Calculated properties

We ran r²SCAN+rVV10 on orthorhombic TlYbInTe₃ (space group Cmcm, #63) and found that its 6s orbital population per Tl atom (occupied states) is 1.9, its Tl 6s-band center vs. E_F (occupied states) is -5.99 eV, its 6p orbital population per Tl atom (occupied states) is 1.0, its 5d orbital population per Yb atom (occupied states) is 1.6, its 4f orbital population per Yb atom (occupied states) is 13.8 and its Yb 4f-band center vs. E_F (occupied states) is -0.24 eV.

We ran DFT (r2SCAN) on tetragonal ScHf₅Si₄ (space group P4/m, #83) and found that its 3d orbital population per Sc atom (occupied states) is 1.8, its Sc 3d-band center vs. E_F (occupied states) is -1.46 eV, its 5d orbital population per Hf atom (occupied states) is 3.2, its Hf 5d-band center vs. E_F (occupied states) is -2.08 eV, its 3p orbital population per Si atom (occupied states) is 3.0 and its Si 3p-band center vs. E_F (occupied states) is -3.25 eV.

When monoclinic Sc₆Ge₂PSe₃ (space group C2/m, #12) is calculated with DFT (r2SCAN), the ρλ along the worst axis is 40.2 ×10⁻¹⁶ Ω m².

We ran DFT (r2SCAN) on tetragonal SrFe₂As₂ (strontium iron arsenide) (space group I4/mmm, #139) and found that its absorption cross section per unit volume of a small sphere in water from 400 to 700 nm is 16 μm²/μm³ and its absorption cross section per unit volume of a small sphere in water from 700 to 1350 nm is 2.8 μm²/μm³.